Simulation summary

## terbium monosulfide in Fm3̄m, cubic
r²SCAN results
root-mean-square displacement of Tb along one axis at 0 K: 0.035 Å
root-mean-square displacement of S along one axis at 0 K: 0.047 Å

## Fe₂MnO₂₄P₆Sb₂ in R3̄, rhombohedral
r2SCAN+U results
root-mean-square displacement of Mn along one axis at 0 K: 0.053 Å
root-mean-square displacement of Fe along one axis at 0 K: 0.040 Å
root-mean-square displacement of Sb along one axis at 0 K: 0.030 Å
root-mean-square displacement of P along one axis at 0 K: 0.039 Å
root-mean-square displacement of O along one axis at 0 K: 0.061 Å

## dysprosium tungstate in C2/c, monoclinic
r²SCAN results
root-mean-square displacement of Dy along one axis at 0 K: 0.031 Å
root-mean-square displacement of W along one axis at 0 K: 0.030 Å
root-mean-square displacement of O along one axis at 0 K: 0.058 Å

## FeOCl-type titanium nitride iodide
r2SCAN+rVV10 results
root-mean-square displacement of Ti along one axis at 0 K: 0.043 Å
root-mean-square displacement of N along one axis at 0 K: 0.054 Å
root-mean-square displacement of I along one axis at 0 K: 0.043 Å